First-principles data

* excess fluorine atom in a-Ta4N5, averaged over cells, excluding ZPE: PBEsol on rescaled r2SCAN geometries (remark: not checked against measurements; an unconverged hop may be higher; for H in metallic glasses such barriers are mostly above the measured ones; a learned potential made the glass) Ea,perm (per atom, vs. F2 gas) -1.12 eV
* non-crystalline In-Zn oxide of metal composition In:Zn = 1:5, O atom (bonded to 4 Zn; 3.49 Å from the defect) at an O vacancy (charge 0; the missing O was bonded to 4 Zn; nearest metals Zn at 1.5 Å, Zn at 1.8 Å, Zn at 2.0 Å, Zn at 2.4 Å and Zn at 3.2 Å): HSE06 on r2SCAN geometries (remark: such values missed their lab check; a learned potential made the glass) ¹⁷O quadrupole coupling C_Q (eQV_zz/h) 3.26 MHz
* elementary step CH2NH2* + * → CHNH2* + H* on tetragonal WSi2(112) with Si termination: rev-vdW-DF2 (remark: this method missed its lab check; the barrier may be too low, as DFT didn't follow the whole path) barrier height from the adsorbed reactant to the transition state 1.19 eV
* CaSi2 (calcium disilicide) (R-3m, No. 166), point defect Ca_{i}: r2SCAN (remark: this method missed its lab check on diffusion in compounds; a lower path may exist) migration barrier along c 3.04 eV, Ea of diffusion along [001], formation energy included, stoichiometric material at 300 °C 7.00 eV
* layered hexagonal (held flat) ZnO with Be on 4.17% of the cation sites, stress-free, one quasi-random Zn46Be2O48 cell: LDA (remark: not checked against measurements) total energy relative to the wurtzite structure 143.8 meV per formula unit
* interstitial O in amorphous InGaZnO4, at a site where it rests at charge 0 as a peroxide ion, with O bonded to Ga at 1.91 Å, Ga at 2.08 Å, and O bonded to Zn at 2.00 Å, In at 2.17 Å: HSE06 (remark: a learned potential made the glass; not checked against measurements, and a related check on crystals missed; the RPA puts such levels lower in energy; one site in one model; includes a lasting rearrangement of the glass) charge-state transition level (0/-2) under the CBM 1.02 eV
* hydrogenated amorphous silicon carbonitride (SiCN:H) with 39% H (modelled as Si36N22C28H54), reaction Si-N + HCl → Si-Cl + H-N of one molecule with one Si-N bond, at one 1.79 Å bond picked for a low product and as typical, with the attacked Si bonded to 4 N, and the leaving N to 3 Si at angles of 112° and 127° to the bond: rev-vdW-DF2 on r2SCAN+rVV10 geometries (remark: barely checked against measurements; the glass is a bond-switching model; probably about 0.2 eV too low, to judge by coupled cluster on molecules; the highest of 3 saddles; a higher saddle may lie on the way) energy of the activated complex relative to the free gas and the bare glass 0.47 eV, barrier height from the molecule's lowest-energy configuration adjacent to the bond 0.80 eV
* Pt-doped stepped Rh(211) (one dopant atom on the Rh site 0.7 Å below the surface): rev-vdW-DF2 (remark: this method missed its lab check on pure metals) formation energy of substitutional Pt on the Rh site (referenced to the elemental solids) -0.34 eV, ΔE_seg (this site minus the equivalent site at 4.5 Å depth) -0.29 eV
* a-InGaZnO (In:Ga:Zn = 4:2:3), O atom (bonded to 4 Zn; 3.81 Å from the defect) at an O vacancy (charge +2; the missing O was bonded to 1 In, 1 Ga and 2 Zn; nearest metals Zn at 2.3 Å, Zn at 2.3 Å, Ga at 2.9 Å, Ga at 3.2 Å and In at 3.7 Å): r2SCAN (remark: not checked against measurements; a learned potential made the glass; includes a lasting rearrangement of the glass; without the cell's charged background, about 0.2 eV higher per unit of positive charge; with the core hole its sign may differ) initial-state O 1s core-level binding energy shift relative to the O average in the defect-free film -0.02 eV, initial-state O 1s core-level binding energy shift relative to the same atom in the defect-free structure -0.18 eV
* hydrogenated amorphous silicon nitride (a-SiN:H, 20 at.% H, Si44N62H26 supercell), one NH3 molecule, in the ring of 7 Si and 7 N atoms forming one cell's bottleneck, centred 1.45 Å from the nearest atom of the undisturbed network, closest approach 1.67 Å (H to H): r2SCAN on r2SCAN+rVV10 geometries (remark: not checked against measurements; the glass is a bond-switching model; bonds of the glass change; for the intact gas, which may also react with the glass; a lower path may be missing; counted from a lower form of the glass) percolation barrier for diffusion through the glass, measured from the deepest site 3.21 eV
* H/Ru(0001) (1 ML, fcc hollow), surface Ru atom (bonded to 4 H and 9 Ru; 0.1 Å above the adsorbate-free surface's top heavy atom) beside reacted Br2 (split into 2 × Br (on Ru)), areal coverage of 0.99 per square nanometer: r2SCAN+rVV10 (remark: other products may be lower) length of the shortest ruthenium–hydrogen bond 1.59 Å, maximum bond distance r_max(Ru–H) 1.80 Å, shortest Ru–Ru bond length 2.68 Å, maximum Ru–Ru bond length 2.74 Å
* the gas-phase dissociative electron attachment e⁻ + IrOCl4 → IrCl4 + O⁻: PBE0-D3(BJ)//ωB97X-D3(BJ) (remark: not checked against measurements) thermochemical threshold at 0 K 1.56 eV
* α-quartz silicon dioxide (P3221, No. 154), point defect P_{Si}, charge +1, atom: O with 1 P at 1.53 Å and 1 Si at 1.67 Å, 1.5 Å from the defect: PBEsol ΔSCF on r2SCAN geometries (remark: such values missed their lab check) change in oxygen 1s binding energy from its perfect-crystal value 2.36 eV
* an O vacancy with added 2 H near the interface of amorphous Al2O3 on amorphous SiO2, 2.1 Å into the amorphous Al2O3 from interface 1: HISS (remark: one site in one model; the same calculation in HSE06 missed its lab check) +2/0 trap level above the valence band edge of amorphous Al2O3 3.78 eV
* [TiO(H2PO4)2(H2O)3] dissolved in water, distorted octahedral, singlet, ligand bound by 2 phosphoryl O, protonated at phosphoryl O ×4; ligand, in any protonation state: phosphate: B3LYP-D4/C-PCM with no outer waters shortest bond length from Ti to the ligand's phosphoryl O 1.958 Å, longest bond length from Ti to the ligand's phosphoryl O 1.980 Å, bond distance between titanium and the oxo oxygen 1.636 Å, shortest titanium–water bond length 2.101 Å, greatest titanium–oxygen bond length to an aqua ligand 2.408 Å
* a-Al2O3 (7.2 OH/nm²), reaction O-H* + MoO2Cl2 → O-MoO2Cl* + HCl at a full inhibitor layer of ethanol (bound by EtOH + OH* → C2H5O* + H2O; 5.4 per nm²), supercell area of 1.11 nm²: HSE06-D3(BJ)//r2SCAN+rVV10 (remark: not checked against measurements; one patch of a glass that a learned potential made; the slab has a lower form) apparent barrier (transition state vs. separated reactants) -0.35 eV, reaction barrier from the adsorbed state 0.59 eV, reaction energy from the separated reactants to the adsorbed products -0.39 eV, energy of the separated products relative to the separated reactants -0.71 eV
* [Co(C2H6O7P2)(H2O)4] dissolved in water, octahedral, quartet, ligand bound by 2 phosphoryl O, protonated at alcohol O and phosphoryl O ×2; ligand, in any protonation state: 1-hydroxyethane-1,1-diphosphonate: B3LYP-D4/C-PCM with no outer waters highest normal-mode frequency (harmonic) 3829 1/cm
* cleavage of the germanium–hydrogen bond by aqueous F⁻ in germanium modeled as a GeH(GeH3)2–H cluster, 6 additional explicit water molecules, 1 M etchant, direct pathway without adduct formation: r2SCAN-D4/SMD//B3LYP-D4 (remark: this method missed its lab check; the change with temperature is unreliable; ωB97M-V's barriers for Ge and SiGe are far above those from measured etch rates) log10(k_Eyring/s⁻¹) per bond at 80 °C with 1 mol/L etchant -10.0
* c-indium(III) oxide, point defect Mg_{In}, 24d Wyckoff site with 6 oxygen neighbors, average site–O distance 2.19 Å: DD-RSH-CAM (remark: this charge state isn't settled) minimum Mg–O interatomic distance in charge state -1 2.10 Å, off-center distance of the Mg dopant, charge state -1 0.01 Å
* Al(CH3)3_ad on the NiAl(110) facet terminated by both Al and Ni and already bearing CO at a surface density of 8.5 nm⁻², A = 0.94 nm²: r2SCAN+rVV10//rev-vdW-DF2 (remark: the same calculation in rev-vdW-DF2 missed its lab check on clean surfaces; it may split as it lands) Ead (negative = bound) -0.43 eV
* Sc,Nb-codoped polar orthorhombic HfO2 (Pca2₁) with 6.25% Sc and 6.25% Nb on the cation sites, zero pressure, one Hf28Sc2Nb2O64 SQS: r2SCAN+rVV10 (remark: not checked against measurements) lattice parameter a 5.224 Å, unit-cell edge b 5.006 Å, c 5.035 Å
* a-InGaZnO (In:Ga:Zn = 1:3:2), O atom (bonded to 1 In, 1 Ga and 1 Zn; 2.95 Å from the defect) (the lower in coupling of 2 such) at an O vacancy holding one H (charge +1; as H on metal; the missing O was bonded to 2 In, 1 Ga and 1 Zn; nearest metals Ga at 1.7 Å, In at 2.1 Å, In at 2.6 Å, Zn at 2.6 Å and Ga at 3.7 Å): r2SCAN (remark: such values missed their lab check; a learned potential made the glass) ¹⁷O quadrupole coupling C_Q (eQV_zz/h) 4.92 MHz, asymmetry parameter of the nuclear quadrupole interaction 0.34
* gas-phase ion-pair formation e⁻ + MoOCl(OMe) → MoCl(OMe)⁺ + O⁻ + e⁻: B2GP-PLYP-D3(BJ)//ωB97X-D3(BJ) (remark: not checked against measurements) thermochemical threshold at 0 K 12.85 eV
* gaseous BH3(thf), name: trihydrido(tetrahydrofuran)boron: ωB97M-V//ωB97X-D3(BJ) (remark: not checked against measurements; the ion is at best metastable) vertical electron detachment energy of the weakly bound anionic fragment complex 0.29 eV
* SiHCl* → SiCl* + H* on the Si-terminated Mo3Si(110) surface: harmonic transition-state theory on RPBE//rev-vdW-DF2 lg(k_fwd/s⁻¹) at 200 °C 10.3, lg(k_fwd/s⁻¹) at 300 °C 10.8, lg(k_fwd/s⁻¹) at 400 °C 11.2
* Ta substituting for Mo in an isolated 2H-MoS2 monolayer biaxially stretched by 4%: dielectric-dependent range-separated hybrid r2SCAN (remark: depends on the cell's size; a charge is only barely stable; such values missed their lab check) charge-state transition level (+1/0) referenced to the VBM 0.04 eV, charge-state transition level (+1/0) under the CBM 1.72 eV, (+1/0) transition level referenced to vacuum -6.32 eV
* [In(NH2OH)(H2O)5]³⁺(aq), octahedral, singlet, ligand bound by 1 O on N, protonated at amine N; ligand, in any protonation state: hydroxylamine: ωB97M-V/SMD//B3LYP-D4 with 12 explicit outer waters total IAO charge of the explicit outer hydration shell 0.92 e
* SiH2(NMe2)2 adsorbed on Ir(111), with a quarter layer of O in fcc hollows (2×2), coverage 0.98 per nm², reacted: split into SiC4H12N2 (on Ir and O), H (on O) and H (on Ir), 2 Si-H bonds opened: rev-vdW-DF2 (remark: not checked against measurements; other products may be lower) adsorption energy of the reacted state relative to the gas-phase molecule (negative if exothermic) -4.26 eV
* bare β-Si3N4(0001), reaction Si2Cl6 → SiCl3* + SiCl3* (dissociative adsorption; SiCl3 = trichlorosilyl), simulation cell of area 1.50 nm²: HSE06-D3(BJ)//r2SCAN+rVV10 (remark: r2SCAN+rVV10 missed its lab check on barriers) reaction barrier with respect to the adsorbed initial state 1.96 eV, ΔE‡ relative to separated reactants -2.10 eV
* Zn/Si co-substituted wurtzite AlN with cation-site fractions of 8.33% Zn and 8.33% Si, (0001) layer biaxially strained by 0%, one Al40Zn4Si4N48 quasirandom cell, no configurational averaging: r2SCAN+rVV10 density 3.541 g/cm^3, effective polar phonon frequency for E ⊥ c 658 1/cm, effective frequency of polar phonons polarized along c 608 1/cm
* the gas-phase dissociative electron attachment e⁻ + ZnMeEt → ZnEt + CH3⁻: ωB97M-V//ωB97X-D3(BJ) (remark: not checked against measurements) thermochemical threshold at 0 K 3.06 eV
* C solute at the fcc Cu Σ5 (001) twist grain boundary, 1 solute atom per 0.64 nm²: PBEsol (remark: the same calculation in r2SCAN missed its lab check) segregation energy at the most stable site, relative to an interstitial site in bulk Cu (negative = favorable segregation) -0.91 eV